{"formula": "As₂Ca₂Cd", "sg": "Cmc2₁, #36", "xc": "r²SCAN + spin-orbit coupling", "electrical conductivity per relaxation time σ/τ of the undoped material at 900 K [×10¹⁸ per Ω m s]": 0.0012}
{"formula": "PRhZr", "sg": "Pnma, #62", "xc": "r²SCAN + spin-orbit coupling", "remark": "The undoped crystal's own electrons and holes change the coefficient by 10 μV/K or more up to 10²¹ per cm³ at 300 K, up to 10²¹ at 600 K and up to 10²¹ at 900 K, and the second set's often at heavier doping and lower temperature too. Those values, of which some even have their sign reversed, hang on the overlap, and on giving electrons and holes the same relaxation time. r2SCAN can close a real gap. HSE06 gives these bands no gap", "electrical conductivity per relaxation time σ/τ of the undoped material at room temperature [×10¹⁸ per Ω m s]": 18, "electrical conductivity per relaxation time σ/τ of the undoped material at 600 K [×10¹⁸ per Ω m s]": 26, "electrical conductivity per relaxation time σ/τ of the undoped material at 900 K [×10¹⁸ per Ω m s]": 34}
{"formula": "Ga₅P₃STe₂", "sg": "Pmm2, #25", "xc": "DFT-r2SCAN", "remark": "signs depend on the cell's orientation", "electro-optic tensor element r51 [pm/V]": 2.76, "electro-optic tensor element r23 [pm/V]": -2.65, "electro-optic tensor element r42 [pm/V]": -2.53, "electro-optic tensor element r13 [pm/V]": 2.40, "electro-optic tensor element r33 [pm/V]": 0.60}
{"formula": "As₂SY₃", "sg": "Immm, #71", "xc": "DFT-r2SCAN", "temperature coefficient of resistivity at room temperature [% per K]": 0.37, "specific electrical resistance at 77 K [micro-ohm cm]": 2.2, "300 K resistivity of a 8 nm line along the most conductive of the three axes [micro-ohm cm]": 33, "current-weighted MFP at room temperature [nm]": 13, "Drude scattering time τ at room temperature [fs]": 16, "electronic part of the thermal conductivity at room temperature derived from the electrical resistivity via the W–F law [W/m·K]": 44}
{"formula": "ZrCuGeAs", "sg": "P4/nmm", "xc": "DFT-r2SCAN", "electron-phonon coupling parameter λ_ep": 0.15, "relative contribution of the three lowest phonon branches to λ [%]": 8, "superconducting transition temperature [K]": 0.00, "T_c (anisotropic) [K]": 0.00, "phonon-enhanced Sommerfeld coefficient [mJ/(K² mol of formula units)]": 1.3, "DOS at E_F summed over both spin channels [per eV per atom]": 0.12}
{"formula": "Ba8SrSb6", "sg": "R-3", "case": "at 300 K", "xc": "r²SCAN+rVV10", "frequency ω at which the normalized cumulative κ_L reaches 50% [cm-1]": 23, "frequency ω at which the normalized cumulative κ_L reaches 90% [cm-1]": 73}
{"formula": "O₅Ti₄", "sg": "I4/m, #87", "xc": "r²SCAN+U", "average linear TEC at T = 100 K [ppm/°C]": 1.6, "average linear TEC at T = 200 K [ppm/°C]": 5.0, "average linear TEC at room temperature [ppm/°C]": 7.0, "average linear TEC at T = 400 K [ppm/°C]": 8.0, "average linear TEC at T = 500 K [ppm/°C]": 8.5, "average linear TEC at T = 700 K [ppm/°C]": 9.0}
{"formula": "K2CoV2O7", "sg": "P-421m", "xc": "r²SCAN+U", "remark": "without LO-TO splitting", "highest phonon wavenumber at q = 0 (without LO–TO splitting) [cm-1]": 936}